Calculated properties

Q: What does TASK on r2SCAN+rVV10 geometries give for 2H-MoS2 (P63/mmc) with V on 4.17% of the Mo sites (7.7×10²⁰ cm⁻³) (bulk layered crystal, periodic array of neutral dopants, at the undoped r2SCAN+rVV10 lattice, no spin-orbit coupling) (remark: not checked against measurements)?
A: The energy of the conduction valley at K relative to the valley between Γ and K (undoped host) is -0.072 eV and the change on doping in the energy of the conduction valley at K relative to the valley between Γ and K is -0.014 eV.